Simulation summary

- NaLi2LaBi2 [C2/m], Ca substituting for Na, 1 in 4: hybrid DFT (HSE06) (remark: doubtful) total spin magnetic moment of the cell 0.251 Bohr magnetons, maximum atom-resolved spin moment 0.030 Bohr magnetons
- KNa4I5 [Immm], neutral I vacancy (site 2 of 3), 30-atom cell: rSCAN total spin magnetic moment of the cell 1 Bohr magnetons, maximum atom-resolved spin moment 0.015 Bohr magnetons
- K3NaFe2O8 [P-3m1], manganese-for-iron substitution, substitution level 1/4: DFT-PBEsol total spin magnetic moment of the cell 7 Bohr magnetons, maximum atom-resolved spin moment 1.234 Bohr magnetons
- Sc3IrO7 [C222_1], neutral interstitial scandium, 44 atoms/cell: hybrid DFT (HSE06) (remark: not the ground state) total spin magnetic moment of the cell 5 Bohr magnetons, maximum atom-resolved spin moment 0.826 Bohr magnetons
- In2Ga2SSe3 [P3m1], neutral indium vacancy (next to 1 In and 3 Se), 32 atoms/cell: DFT (LDA) (remark: doubtful: the moment doesn't fit the electron count, so bands are partly filled on this k-mesh) total spin magnetic moment of the cell 0.778 Bohr magnetons, maximum atom-resolved spin moment 0.263 Bohr magnetons
- SrTa4O11 [P6_322], magnesium-for-tantalum substitution (site 2 of 2), substitution level 1/8: MS0 total spin magnetic moment of the cell 3.001 Bohr magnetons, maximum atom-resolved spin moment 0.663 Bohr magnetons
- Zn2VO4 [Imma], aluminum-for-zinc substitution (6-fold site), substitution level 1/8: DFT (r2SCAN) total spin magnetic moment of the cell 5 Bohr magnetons, maximum atom-resolved spin moment 1.066 Bohr magnetons
- RbBeF3 [P2_12_12_1], neutral hydrogen interstitial, 40 atoms/cell: DFT-PBEsol total spin magnetic moment of the cell 1 Bohr magnetons
- CsLi2H3O3 [P2_1/m], phosphorus-for-oxygen substitution (site 2 of 3), doped with 8.33% phosphorus: r2SCAN+D3(BJ) total spin magnetic moment of the cell 1 Bohr magnetons, maximum atom-resolved spin moment 0.113 Bohr magnetons
- Ba2SrNBi [P2/m], germanium-for-bismuth substitution, substitution level 1/6: PBE0 total spin magnetic moment of the cell 1 Bohr magnetons, maximum atom-resolved spin moment 0.457 Bohr magnetons
- 3R-MoS2, germanium-for-molybdenum substitution, substitution level 1/16: DFT-PBEsol (remark: doubtful) total spin magnetic moment of the cell 0.415 Bohr magnetons, maximum atom-resolved spin moment 0.057 Bohr magnetons
- defect chalcopyrite CoGa2S4, indium-for-cobalt substitution, doped with 20% indium: DFT (LDA) total spin magnetic moment of the cell 11 Bohr magnetons, maximum atom-resolved spin moment 1.995 Bohr magnetons
- Ba4GaTaO8 [Cmmm], arsenic-for-oxygen substitution (next to 1 Ga and 1 Ta), substitution level 1/24: DFT-PBEsol total spin magnetic moment of the cell 1 Bohr magnetons, maximum atom-resolved spin moment 0.321 Bohr magnetons
- Si2CN4 [Aea2], manganese-for-silicon substitution, doped with 12.5% manganese: PBEsol+U+SOC total spin magnetic moment of the cell 2.999 Bohr magnetons, maximum atom-resolved spin moment 3.104 Bohr magnetons, magnitude of the largest atomic orbital magnetic moment 0.034 Bohr magnetons
- RuCd2C6N6 [P-31m], gallium-for-cadmium substitution, substitution level 1/6: MS-PBEl total spin magnetic moment of the cell 1 Bohr magnetons, maximum atom-resolved spin moment 0.373 Bohr magnetons
- Ga7AlTe3Se5 [P3m1], bromine-for-selenium substitution (site 2 of 5), substitution level 1/15: r2SCAN+D3(BJ)-ATM (remark: doubtful) total spin magnetic moment of the cell 0.250 Bohr magnetons, maximum atom-resolved spin moment 0.022 Bohr magnetons
- CaV2O5 [Pmmn], niobium-for-vanadium substitution, doped with 12.5% niobium: SOGGA (remark: not the ground state; doubtful: the moment doesn't fit the electron count, so bands are partly filled on this k-mesh) total spin magnetic moment of the cell 7.752 Bohr magnetons, maximum atom-resolved spin moment 1.096 Bohr magnetons
- KBr3 [R-3m], neutral potassium vacancy, 32 atoms/cell: DFT (LDA) (remark: doubtful) total spin magnetic moment of the cell 0.009 Bohr magnetons, maximum atom-resolved spin moment 0.001 Bohr magnetons
- cubic GaAs, iridium-for-gallium substitution, substitution level 1/16: DFT (LDA) (remark: doubtful: the moment doesn't fit the electron count, so bands are partly filled on this k-mesh) total spin magnetic moment of the cell 0.643 Bohr magnetons, maximum atom-resolved spin moment 0.232 Bohr magnetons
- SrZnO2 [R-3m], phosphorus-for-oxygen substitution, substitution level 1/14: AM05 total spin magnetic moment of the cell 1 Bohr magnetons, maximum atom-resolved spin moment 0.642 Bohr magnetons
- KPbIrH6 [P3m1], tin-for-iridium substitution, doped with 12.5% tin: hybrid DFT (HSE06) (remark: doubtful) total spin magnetic moment of the cell 0.500 Bohr magnetons, maximum atom-resolved spin moment 0.067 Bohr magnetons
- RbC [Pnma], neutral hydrogen interstitial, 32 atoms/cell: DFT-PBEsol total spin magnetic moment of the cell 1 Bohr magnetons, maximum atom-resolved spin moment 0.135 Bohr magnetons
- LiCa2NSe [P4/mmm], neutral Li-on-Ca antisite, 40-atom cell: AK13 (remark: doubtful: the moment doesn't fit the electron count, so bands are partly filled on this k-mesh) total spin magnetic moment of the cell 0.558 Bohr magnetons, maximum atom-resolved spin moment 0.127 Bohr magnetons
- K2AcLaS4 [P2/m], neutral actinium vacancy, 32 atoms/cell: optPBE-vdW total spin magnetic moment of the cell 2.999 Bohr magnetons, maximum atom-resolved spin moment 0.267 Bohr magnetons
- L12 CrPt3 [Pm-3m], Sn substituting for Cr, 1 in 8: r2SCAN+rVV10 (remark: doubtful) total spin magnetic moment of the cell 21.65 Bohr magnetons
- cubic Y2O3 [Ia-3], Gd substituting for Y (site 2 of 2), 1 in 16: DFT (r2SCAN) total spin magnetic moment of the cell 7 Bohr magnetons, maximum atom-resolved spin moment 6.911 Bohr magnetons
- SrCaCu2F8 [I-4], neutral interstitial copper, 24 atoms/cell: LDA+U total spin magnetic moment of the cell 3 Bohr magnetons, maximum atom-resolved spin moment 0.676 Bohr magnetons
- La3MnGaSe7 [P63], Te substituting for Se (site 2 of 3), 1 in 28: DFT (r2SCAN) (remark: not the ground state) total spin magnetic moment of the cell 20 Bohr magnetons, maximum atom-resolved spin moment 4.472 Bohr magnetons
- CdI2-type HfS2, germanium-for-sulfur substitution, doped with 5.56% germanium: DD-RSH-CAM (remark: doubtful) total spin magnetic moment of the cell 0.500 Bohr magnetons, maximum atom-resolved spin moment 0.143 Bohr magnetons
- Y2ScInN4 [Pmm2], neutral yttrium vacancy (site 2 of 2), 32 atoms/cell: DFT (LDA) (remark: doubtful: the moment doesn't fit the electron count, so bands are partly filled on this k-mesh) total spin magnetic moment of the cell 1.184 Bohr magnetons, maximum atom-resolved spin moment 0.175 Bohr magnetons
- CsGdS2 [R-3m], barium-for-cesium substitution, substitution level 1/7: DFT (r2SCAN) (remark: doubtful) total spin magnetic moment of the cell 49.78 Bohr magnetons, maximum atom-resolved spin moment 6.793 Bohr magnetons
- stannite Cu2ZnSnS4, beryllium-for-tin substitution, substitution level 1/4: DFT (r2SCAN) (remark: doubtful: the moment doesn't fit the electron count, so bands are partly filled on this k-mesh) total spin magnetic moment of the cell 0.735 Bohr magnetons, maximum atom-resolved spin moment 0.052 Bohr magnetons